Calculated properties

When a Sb atom occupying a Si lattice site (next to 4 Ge) in trigonal CGe3Si2 (#156) (1 out of 8) is calculated with PBE+D3(BJ), the DOS within ~0.4 eV of EF is 0.140 states/eV per atom.

We ran RPBE on tetragonal Ag6InSn (#123) (remark: doubtful) and found that its DOS within ~0.4 eV of EF is 0.276 states/eV per atom.